Calculated properties

| formula | system | theory | remark | result |
|---|---|---|---|---|
| bare Cu(111) | C atom (bonded to O and Co; one of 2 alike) of intact adsorbed Co2(CO)8, coverage 1.14 per nm² | r2SCAN on r2SCAN+rVV10 geometries | at best metastable, as a reacted form is lower | Bader charge of C (ground state) 1.07 e |
| hydroxylated α-cristobalite SiO2(101) (single silanols, 4.9 OH/nm²) | C atom (in C12H21O5Ti; bonded to O and 3 C; one of 2 alike) of the adsorbed product of the step O-Ti(C5Me5)(OMe)2* + O3 → O-Ti(OMe)2(C5Me5O3)* (earlier: Ti(C5Me5)(OMe)3 binds at O-H and loses OMe as MeOH), surface concentration Γ = 0.61 nm⁻² | r2SCAN on r2SCAN+rVV10 geometries | the product may have lower forms | Bader charge of C (ground state) 0.42 e; Bader charge of C (with the core hole, counting its charge) -0.55 e; adsorbate's gain of Bader electrons with the core hole (which overstates the charge transfer) 0.09; range of the initial-state C 1s shifts over the like atoms (highest less lowest) 0.10 eV |